First-principles data

| Crystal | System | Functional | Remark | Quadrupole coupling C_Q of ¹⁷O [MHz] | Field-gradient asymmetry η |
|---|---|---|---|---|---|
| low-density a-InGaZnO$_{4}$ model with ρ = 5.24 g·cm⁻³ | O atom (bonded to 3 In and 1 Ga at 1.92 to 2.47 Å), defect-free quenched configuration #6 | r²SCAN | such values missed their lab check; a learned potential made the glass | 3.75 | 0.60 |